First-principles data

1. slab model of the orthorhombic Pca21 ZrO2 (011) surface (free-standing, 12 cation layers), 1 O²⁻ relocated to the positive face from the negative face for every 76 Å², 1 by 2 surface cell, polar direction parallel to c: r2SCAN+rVV10 (remark: not checked against measurements) vertical distance from cation layer 1 to cation layer 2, counted from the surface with positive bound charge 1.496 Å, vertical distance from cation layer 2 to cation layer 3, counted from the surface with positive bound charge 1.882 Å, vertical distance from cation layer 3 to cation layer 4, counted from the surface with positive bound charge 1.750 Å, vertical distance from cation layer 4 to cation layer 5, counted from the surface with positive bound charge 1.803 Å, vertical distance from cation layer 5 to cation layer 6, counted from the surface with positive bound charge 1.779 Å, vertical distance from cation layer 6 to cation layer 7, counted from the surface with positive bound charge 1.799 Å